{"compound": "FrK2PtO2", "space_group": "Pnnm", "method": "DFT-r2SCAN", "occupation n_3p per K atom": 5.9, "occupied K 3p band center relative to the valence band maximum [eV]": -14.50, "occupation n_5d per Pt atom": 8.6, "occupied Pt 5d band center relative to the valence band maximum [eV]": -2.67, "occupation n_2p per O atom": 5.1, "occupied O 2p band center relative to the valence band maximum [eV]": -3.29}